Calculated properties

Compound, Space group, Case, Method, Remark, Result
bare Ru(0001) slab, -, "reaction HfCp2Cl2 → Hf(C5H5)2Cl* + Cl* (HfCp2Cl2 = dichlorobis(cyclopentadienyl)hafnium) at a full inhibitor layer of aniline (bound by aniline → C6H6N* + ½ H2; 1.9 per nm²), less one molecule per cell,, cell footprint 1.57 nm²", r2SCAN+rVV10, not checked against measurements; an unconfirmed saddle, "transition-state energy relative to the separated reactants -1.67 eV; activation energy from the adsorbed state 0.01 eV; TS energy on the inhibited surface relative to that on the uninhibited surface, each at its best site 0.58 eV"
α-quartz SiO2, P3221, "interstitial O next to interstitial O, charge +1, spin 1/2, about C2 symmetry, nucleus: O with 2 Si at 1.62 to 1.63 Å, 2.57 Å from the atom with the most spin, mean of 2 alike", HSE06, -, isotropic ¹⁷O HFCC -6.94 MHz; uniaxial hyperfine constant b of the oxygen-17 nucleus (A∥ = a + 2b) -2.40 MHz; ¹⁷O quadrupolar coupling constant CQ -5.63 MHz; η_EFG 0.26; spin-up minus spin-down electron count in the atom's Voronoi cell 0.012 electrons; PAW-sphere s spin population of the atom 0.001 electrons
amorphous InGaZnO4, -, "Zn atom (bonded to 4 O; 3.78 Å from the defect) at an O vacancy (charge 0; the missing O was bonded to 1 Ga and 3 Zn; nearest metals Zn at 1.7 Å, Zn at 1.8 Å, Ga at 1.8 Å, Zn at 2.6 Å and In at 3.4 Å)", r2SCAN, such values missed their lab check; a learned potential made the glass, ⁶⁷Zn C_Q 27.2 MHz; quadrupolar asymmetry 0.65
a free-standing (011) film of 8 cation layers cut from monoclinic (P21/c) ZrO2, -, with 5 H2O taken up on each face per 38 Å² cell, r2SCAN+rVV10, not checked against measurements, mean surface M–(μ_3-O) bond distance 2.10 Å; mean QTAIM charge of surface O with 3 nearest-neighbour cations -1.31 e; mean cation–OH bond distance for 1-fold coordinated OH at the surface 2.12 Å; average Bader charge of surface OH bonded to 1 cation -0.69 e; average bond length of surface OH bridging 2 metal atoms 2.15 Å; average Bader charge of surface OH bonded to 2 cations -0.68 e